[HSE06 + spin-orbit coupling] junction between InAs and InGaAs (In content 31.25%) (substrate: InP(001)): CBM of In₀.₃₁₂₅Ga₀.₆₈₇₅As relative to InAs = 0.193 eV, VBM of InAs relative to In₀.₃₁₂₅Ga₀.₆₈₇₅As = 0.0770 eV, calculated bandgap of InAs = 0.319 eV, calculated bandgap of In₀.₃₁₂₅Ga₀.₆₈₇₅As = 0.589 eV
[HSE06 + spin-orbit coupling] Si0.3125Ge0.5625Sn0.125/Si0.4375Ge0.5625 on Si0.625Ge0.375(001): CBM of Si₀.₄₃₇₅Ge₀.₅₆₂₅ relative to Si₀.₃₁₂₅Ge₀.₅₆₂₅Sn₀.₁₂₅ = 0.0223 eV, VBM of Si₀.₃₁₂₅Ge₀.₅₆₂₅Sn₀.₁₂₅ relative to Si₀.₄₃₇₅Ge₀.₅₆₂₅ = 0.400 eV, calculated bandgap of Si₀.₃₁₂₅Ge₀.₅₆₂₅Sn₀.₁₂₅ = 0.493 eV, calculated bandgap of Si₀.₄₃₇₅Ge₀.₅₆₂₅ = 0.916 eV
[HSE06 + spin-orbit coupling] junction between SiGe (Ge content 28.125%) and SiGe (Ge content 65.625%) (substrate: Si₀.₅₉₃₇₅Ge₀.₄₀₆₂₅(001)): CBM of Si₀.₃₄₃₇₅Ge₀.₆₅₆₂₅ relative to Si₀.₇₁₈₇₅Ge₀.₂₈₁₂₅ = 0.261 eV, VBM of Si₀.₇₁₈₇₅Ge₀.₂₈₁₂₅ relative to Si₀.₃₄₃₇₅Ge₀.₆₅₆₂₅ = -0.339 eV, calculated bandgap of Si₀.₇₁₈₇₅Ge₀.₂₈₁₂₅ = 0.945 eV, calculated bandgap of Si₀.₃₄₃₇₅Ge₀.₆₅₆₂₅ = 0.866 eV
[HSE06 + spin-orbit coupling] Al0.625Ga0.375As0.8125Sb0.1875/In0.0625Al0.9375As0.9375Sb0.0625 on In0.5625Al0.4375P(001): CBM of In₀.₀₆₂₅Al₀.₉₃₇₅As₀.₉₃₇₅Sb₀.₀₆₂₅ relative to Al₀.₆₂₅Ga₀.₃₇₅As₀.₈₁₂₅Sb₀.₁₈₇₅ = -0.142 eV, VBM of Al₀.₆₂₅Ga₀.₃₇₅As₀.₈₁₂₅Sb₀.₁₈₇₅ relative to In₀.₀₆₂₅Al₀.₉₃₇₅As₀.₉₃₇₅Sb₀.₀₆₂₅ = 0.356 eV, calculated bandgap of Al₀.₆₂₅Ga₀.₃₇₅As₀.₈₁₂₅Sb₀.₁₈₇₅ = 1.64 eV, calculated bandgap of In₀.₀₆₂₅Al₀.₉₃₇₅As₀.₉₃₇₅Sb₀.₀₆₂₅ = 1.85 eV